Computed values

We ran harmonic transition-state theory on rev-vdW-DF2 on HCOOH* → HCO* + OH* on CH2CHCHCH2/Ru(0001) (CH2CHCHCH2 precoverage = 2.0 nm⁻²) (surface cell area 1.02 nm²) (remark: this method missed its lab check on clean surfaces' barriers) and found that its log10 of the forward rate constant in s⁻¹ (200 °C) is 9.1, its log10 of the forward rate constant in s⁻¹ (300 °C) is 9.7 and its log10 of the forward rate constant in s⁻¹ (400 °C) is 10.1.

We ran r2SCAN on HSE06 geometries on the (Ti_Al–Ga_Al) defect complex in w-aluminium nitride (charge 0, spin 1/2, about C1 symmetry, nucleus: Al with 4 N at 1.87 to 1.89 Å, 3.19 Å from the atom with the most spin) (remark: the isotropic part lacks core polarization) and found that its isotropic ²⁷Al hyperfine coupling a is 10.5 MHz and its axial ²⁷Al hyperfine coupling b (A∥ = a + 2b) is 0.85 MHz.

When N on O's site next to a vacancy of Al in θ-Al2O3 (C2/m) (charge -1, spin 1/2, on the Al site with 4 O at a mean 1.77 Å and the O site with 3 Al at a mean 1.79 Å, about C1 symmetry, nucleus: Al with 5 O at 1.82 to 1.97 Å and 1 N at 2.02 Å, part of the defect, 2.02 Å from the atom with the most spin) is calculated with HSE (remark: this charge is never the stable one; the isotropic part lacks core polarization), the principal ²⁷Al hyperfine value (smallest in size) is -9.40 MHz, the principal ²⁷Al hyperfine value (middle in size) is -13.2 MHz and the principal ²⁷Al hyperfine value (largest in size) is -13.7 MHz.

We ran HISS on interstitial H near the interface of amorphous La2O3 on amorphous SiO2 (1.6 Å into the amorphous La2O3 from interface 2, bonded to 1 La + 1 O at charge +1, bonded to 4 La at charge -1, Fermi level at the VBM of amorphous La2O3, against H2 molecules) (remark: one site in one model; includes a wider rearrangement of the stack; not converged with the cell's size; its depth differs with its charge; not checked against measurements) and found that its formation energy (charge -1) is 3.50 eV.

We ran RPBE on rescaled r2SCAN geometries on the Si-H pair (Si on Mo's site and interstitial H) in Mo (Im-3m) (108-site supercell) (remark: not checked against measurements; only an order of magnitude, with no vibrational entropy) and found that its log10 of the equilibrium pairing constant (the pairs' concentration over the product of the lone atoms', all per host atom, in dilute solution at 100 °C) is 1.6 and its log10 of the equilibrium pairing constant (the pairs' concentration over the product of the lone atoms', all per host atom, in dilute solution at 400 °C) is 1.4.

When the aqueous conversion of [Ca(C6H5O2)(H2O)5]⁺ (pentagonal bipyramidal, singlet, ligand bound by 1 phenolic O and 1 phenolic OH, protonated at coordinated phenolic O) to [Ca(C6H5O2)(H2O)4]⁺ (octahedral, singlet, ligand bound by 1 phenolic O and 1 phenolic OH, protonated at coordinated phenolic O) (balanced by liquid water; ligand, in any protonation state: catecholate) is calculated with ωB97M-V/SMD//B3LYP-D4 with no outer waters (remark: not checked against measurements), the standard Gibbs energy change at 25 °C is 7.2 kJ/mol.

We ran ωB97X-D3(BJ) on the transition structure for formation of SiHBr3 and SiBr(CH3)3 via gas-phase ligand exchange of SiBr4 with SiH(CH3)3 (singlet pathway) and found that its Si-Br distance (forming bond) is 2.74 Å and its Si-Br Mayer bond order (forming bond) is 0.41.

When an In atom (bonded to 5 O; 3.64 Å from the defect) at an O vacancy (charge +2; the missing O was bonded to 2 In and 1 Zn; nearest metals Zn at 2.3 Å, In at 2.3 Å, In at 2.5 Å, Zn at 3.0 Å and Zn at 3.1 Å) in a-InZnO (In:Zn = 5:1) is calculated with LAK on r2SCAN geometries (remark: such values missed their lab check, which had only other elements; a learned potential made the glass; the sign means little, as η is near 1), the quadrupole coupling C_Q of ¹¹⁵In is 150 MHz.